Simulation summary

* CaNiO8S2 in C2/m: r2SCAN+U formation energy -1.99 eV atom⁻¹
* GeLi2Te4Tl2 in Fmm2: r2SCAN+rVV10 formation energy -0.54 eV atom⁻¹
* Ni5Sb in I4/mmm, non-spin-polarized: r2SCAN+rVV10 formation energy 0.29 eV atom⁻¹
* LaMgGa in P-62m: r²SCAN formation energy -0.55 eV atom⁻¹
* Sr5NiNb36O96 in Pm: r²SCAN formation energy -2.93 eV atom⁻¹
* BaLaO6Ti2 in P4/mmm: r²SCAN formation energy -3.50 eV atom⁻¹
* C15Mg32Si in Im-3m: r2SCANh formation energy 0.17 eV atom⁻¹
* Cu47NiSn16 in Cm: r²SCAN formation energy 0.03 eV atom⁻¹
* GaLaTe2 in Pmc21: r2SCAN+rVV10 formation energy -1.00 eV atom⁻¹
* CuFe47Ge16 in I4/mmm: r²SCAN formation energy -0.07 eV atom⁻¹
* Eu5O12Ru2 in C2/m: r²SCAN formation energy -2.54 eV atom⁻¹
* Ba5O4 in I4/m: r2SCAN+rVV10 formation energy -2.45 eV atom⁻¹
* chalcopyrite zinc tin antimonide: r2SCAN+rVV10 formation energy -0.08 eV atom⁻¹
* AlB4Cr2V in Pmmm: r²SCAN formation energy -0.56 eV atom⁻¹
* As24CuGa31Sb8 in R3m: r2SCAN+rVV10 formation energy -0.33 eV atom⁻¹
* FeTiSbO6 in P42nm: r2SCAN+U formation energy -2.22 eV atom⁻¹
* HfSi53 in F-43m: HSE formation energy 0.05 eV atom⁻¹
* NiTi3Zn2 in P4mm: r²SCAN formation energy -0.27 eV atom⁻¹
* GeIn2N4Zn in I-42m: r²SCAN formation energy -0.17 eV atom⁻¹
* B4PuSc in P6/mmm: r²SCAN formation energy -0.70 eV atom⁻¹
* stannite Cu2HgSiTe4 in I-42m: GGA-PBEsol formation energy -0.08 eV atom⁻¹
* strontium oxyapatite (O25P6Sr10): HSE formation energy -3.00 eV atom⁻¹
* Co2Ga4Mn in P4/mmm: r²SCAN formation energy -0.19 eV atom⁻¹
* Sn2O3 (tin sesquioxide) in R-3: rev-vdW-DF2 formation energy -1.59 eV atom⁻¹